| Crystal | Symmetry | Functional | Remark | Formation enthalpy [eV atom⁻¹] |
|---|---|---|---|---|
| ordered Mg$_{0.75}$Zn$_{0.25}$O | C2/m | revPBE+D3 | doubtful: it includes the strain energy of another functional's geometry | -2.33 |